[r²SCAN shifted to the HSE06 gap] Fr2RbCuF6 (Fm-3m): long-wavelength limit of the optical refractive index n∞ = 1.59, ε∞ = 2.54, n at 589 nm = 1.61, Abbe number (νd) = 37, direct optical absorption onset E_onset at 1 μm⁻¹ = 4.30 eV, calculated onset–gap separation (E_onset − E_gap) = 0.00 eV
[r²SCAN+rVV10 shifted to the HSE06 gap] Sb2Te3 (C2/m): long-wavelength limit of the optical refractive index n∞ = 5.14, ε∞ = 26.4, n at 589 nm = 5.20, birefringence in the long-wavelength limit = 1.199, optical birefringence at 589 nm = 3.172, direct optical absorption onset E_onset at 1 μm⁻¹ = 0.70 eV; vs measured: Sb2Te3 (R-3m): electronic permittivity = 51 (in the basal plane, 300 K, infrared reflectance); Sb2Te3 (trigonal, R-3m): refractive index = 9
[r²SCAN shifted to the HSE06 gap] NiPtSn2Zr2 (Pm, No. 6): long-wavelength limit of the optical refractive index n∞ = 4.17, ε∞ = 17.4, n at 589 nm = 5.09, birefringence in the long-wavelength limit = 0.034, optical birefringence at 589 nm = 0.130, direct optical absorption onset E_onset at 1 μm⁻¹ = 1.39 eV
[r²SCAN+rVV10 shifted to the HSE06 gap] AgHg2PaBr6 (P-3m1): long-wavelength limit of the optical refractive index n∞ = 2.14, ε∞ = 4.57, n at 589 nm = 2.38, birefringence in the long-wavelength limit = 0.063, optical birefringence at 589 nm = 0.071, direct optical absorption onset E_onset at 1 μm⁻¹ = 1.93 eV
[r²SCAN+rVV10 shifted to the HSE06 gap] CsLiCeTe3 (P21/m): long-wavelength limit of the optical refractive index n∞ = 2.60, ε∞ = 6.78, n at 589 nm = 3.01, birefringence in the long-wavelength limit = 0.351, optical birefringence at 589 nm = 0.668, direct optical absorption onset E_onset at 1 μm⁻¹ = 1.54 eV
[r²SCAN shifted to the HSE06 gap] BeSe4Zn3 (I-42m, No. 121): long-wavelength limit of the optical refractive index n∞ = 2.44, ε∞ = 5.94, n at 589 nm = 2.57, birefringence in the long-wavelength limit = 0.008, optical birefringence at 589 nm = 0.011, Abbe number (νd) = 15
[r²SCAN+rVV10 shifted to the HSE06 gap] CeGaTe2 (P21/m, No. 11): long-wavelength limit of the optical refractive index n∞ = 3.50, ε∞ = 12.3, n at 589 nm = 4.55, birefringence in the long-wavelength limit = 0.227, optical birefringence at 589 nm = 1.144, direct optical absorption onset E_onset at 1 μm⁻¹ = 1.61 eV
[r²SCAN+rVV10 shifted to the HSE06 gap] Cs2H2Po (C2/c): long-wavelength limit of the optical refractive index n∞ = 2.00, ε∞ = 3.98, n at 589 nm = 2.14, birefringence in the long-wavelength limit = 0.024, optical birefringence at 589 nm = 0.033, Abbe number (νd) = 9.0
[r²SCAN+U shifted to the HSE06 gap] F9Mn2Rb3Sr (P-3m1, No. 164): long-wavelength limit of the optical refractive index n∞ = 1.47, ε∞ = 2.17, n at 589 nm = 1.48, birefringence in the long-wavelength limit = 0.001, optical birefringence at 589 nm = 0.001, Abbe number (νd) = 83
[r²SCAN shifted to the HSE06 gap] Na2O7Si2Sn (P-1, No. 2): long-wavelength limit of the optical refractive index n∞ = 1.63, ε∞ = 2.65, n at 589 nm = 1.64, birefringence in the long-wavelength limit = 0.008, optical birefringence at 589 nm = 0.008, Abbe number (νd) = 64
[r²SCAN+U shifted to the HSE06 gap] CoNaO4Pa (Imma, No. 74): long-wavelength limit of the optical refractive index n∞ = 1.91, ε∞ = 3.63, n at 589 nm = 1.94, birefringence in the long-wavelength limit = 0.152, optical birefringence at 589 nm = 0.164, Abbe number (νd) = 34
[r²SCAN shifted to the HSE06 gap] perite BiClO2Pb: long-wavelength limit of the optical refractive index n∞ = 2.26, ε∞ = 5.11, n at 589 nm = 2.35, birefringence in the long-wavelength limit = 0.085, optical birefringence at 589 nm = 0.084, Abbe number (νd) = 19
[r²SCAN shifted to the HSE06 gap] Cu4HfS4 (I-42m, No. 121): long-wavelength limit of the optical refractive index n∞ = 2.65, ε∞ = 7.04, n at 589 nm = 2.85, birefringence in the long-wavelength limit = 0.027, optical birefringence at 589 nm = 0.028, Abbe number (νd) = 10
[r²SCAN+U shifted to the HSE06 gap] Mg2MnF6 (P42/mnm): long-wavelength limit of the optical refractive index n∞ = 1.42, ε∞ = 2.01, n at 589 nm = 1.42, birefringence in the long-wavelength limit = 0.018, optical birefringence at 589 nm = 0.018, Abbe number (νd) = 100
[r²SCAN shifted to the HSE06 gap + SOC] La2AtBr5 (Pm): long-wavelength limit of the optical refractive index n∞ = 2.12, ε∞ = 4.49, n at 589 nm = 2.20, birefringence in the long-wavelength limit = 0.077, optical birefringence at 589 nm = 0.095, Abbe number (νd) = 17
[r²SCAN shifted to the HSE06 gap] silver pyrosulfate (P-1, No. 2): long-wavelength limit of the optical refractive index n∞ = 1.72, ε∞ = 2.94, n at 589 nm = 1.73, birefringence in the long-wavelength limit = 0.014, optical birefringence at 589 nm = 0.014, Abbe number (νd) = 60
[r²SCAN shifted to the HSE06 gap] AlCrV (C2/m, No. 12): long-wavelength limit of the optical refractive index n∞ = 5.28, ε∞ = 27.9, n at 589 nm = 5.53, birefringence in the long-wavelength limit = 0.222, optical birefringence at 589 nm = 1.474, direct optical absorption onset E_onset at 1 μm⁻¹ = 0.78 eV
[r²SCAN shifted to the HSE06 gap] BrClN2Sr4 (P2/m, No. 10): long-wavelength limit of the optical refractive index n∞ = 2.07, ε∞ = 4.30, n at 589 nm = 2.18, birefringence in the long-wavelength limit = 0.015, optical birefringence at 589 nm = 0.014, Abbe number (νd) = 11
[r²SCAN+rVV10 shifted to the HSE06 gap] indium oxyfluoride (Pmmn, No. 59): long-wavelength limit of the optical refractive index n∞ = 1.79, ε∞ = 3.22, n at 589 nm = 1.83, birefringence in the long-wavelength limit = 0.079, optical birefringence at 589 nm = 0.089, Abbe number (νd) = 30
[r²SCAN+rVV10 shifted to the HSE06 gap] C20H8N2S4 (P21, No. 4): long-wavelength limit of the optical refractive index n∞ = 2.16, ε∞ = 4.66, n at 589 nm = 2.43, birefringence in the long-wavelength limit = 0.523, optical birefringence at 589 nm = 0.825, direct optical absorption onset E_onset at 1 μm⁻¹ = 2.63 eV
[r²SCAN+rVV10 shifted to the HSE06 gap] InLaMgSe3 (Cmcm, No. 63): long-wavelength limit of the optical refractive index n∞ = 2.63, ε∞ = 6.92, n at 589 nm = 2.92, birefringence in the long-wavelength limit = 0.135, optical birefringence at 589 nm = 0.187, direct optical absorption onset E_onset at 1 μm⁻¹ = 2.62 eV
[r²SCAN+U+rVV10 shifted to the HSE06 gap] Cs3LiCr2Cl9 (C2/m): long-wavelength limit of the optical refractive index n∞ = 2.61, ε∞ = 6.79, n at 589 nm = 1.63, birefringence in the long-wavelength limit = 1.402, optical birefringence at 589 nm = 0.873, direct optical absorption onset E_onset at 1 μm⁻¹ = 0.57 eV
[r²SCAN+rVV10 shifted to the HSE06 gap] BaBr4 (P-1): long-wavelength limit of the optical refractive index n∞ = 2.19, ε∞ = 4.79, n at 589 nm = 2.38, birefringence in the long-wavelength limit = 1.016, optical birefringence at 589 nm = 1.382, direct optical absorption onset E_onset at 1 μm⁻¹ = 3.16 eV
[r²SCAN+rVV10 shifted to the HSE06 gap] C14H14B2N2NiO8S4 (P-1, No. 2): long-wavelength limit of the optical refractive index n∞ = 1.96, ε∞ = 3.84, n at 589 nm = 2.18, birefringence in the long-wavelength limit = 0.536, optical birefringence at 589 nm = 0.682, direct optical absorption onset E_onset at 1 μm⁻¹ = 2.32 eV